- AuCa2O2I [R-3m]: PBEsol bulk modulus B 58 GPa